First-principles data

PtTe$_5$ (#10) by r2SCAN+rVV10 => EFG V$_{zz}$ (Pt) 2.43 ×10²¹ V/m², asymmetry parameter of the electric field gradient at Pt 0.55
BaAgN (#12) by r2SCAN+rVV10 (remark: metallic, and in good metals electrons carry most of the heat) => longitudinal sound velocity 3.33 km s⁻¹, speed of sound (transverse waves) 1.68 km s⁻¹, average sound velocity 1.88 km s⁻¹, Debye temperature 196 K, κ$_{ph}$,min 0.46 W/m·K
BaAu2GaGe (I-4m2) by r²SCAN => absolute value of the nuclear quadrupole coupling constant of gold 102 MHz, highest-frequency Au NQR line 52.7 MHz
Nb$_2$AuAl$_3$ (#194) by r²SCAN => absolute value of the nuclear quadrupole coupling constant of gold 55.6 MHz, highest-frequency Au NQR line 27.8 MHz
AgMnHF6 (P1) by r2SCAN+U shifted to the HSE06 gap => α$_{direct}$ at λ = 589 nm 26 per μm
MgGe$_2$O$_5$ (#2), substitutional Sb impurity at the Ge site, site 1b at 0 0 0.5, in the growth that favours it most by r2SCAN with HSE06 band edges => formation energy for E$_F$ in the middle of the band gap -0.18 eV
Sr$_4$CaMn$_2$O$_6$S$_2$ (#115), neutral vacant Sr site, site 2g at 0 0.5 0.2, Sr-rich by r²SCAN (remark: ends as Ca on Sr's site beside a vacancy of Ca) => energy of formation 3.8 eV
BaTi$_5$O$_{11}$ (#14), neutral vacant Ti site, site 4e at 0.29 0.66 0.05, Ti-rich by r²SCAN => ΔE$_f$ without atomic relaxation 16.59 eV, variation of the total magnetic moment 2 μ_B
Ti$_2$MnIr (#123), Mössbauer hyperfine parameters of 193Ir by r²SCAN => ΔE$_Q$(Ir) 3.66 mm/s, EFG V$_{zz}$ (Ir) 23.7 ×10²¹ V/m², asymmetry parameter of the electric field gradient at Ir 0.00
LaPdPt3B (P6/mmm) by r²SCAN => EFG V$_{zz}$ (B) -0.31 ×10²¹ V/m², absolute value of the nuclear quadrupole coupling constant of boron 0.308 MHz, highest-frequency B NQR line 0.154 MHz
Zr$_4$AuGa (#124) by r²SCAN => absolute value of the nuclear quadrupole coupling constant of gold 65.7 MHz, highest-frequency Au NQR line 32.9 MHz
NaAlH$_2$ (#6) by r2SCAN shifted to the HSE06 gap => α$_{direct}$ at λ = 589 nm 21 per μm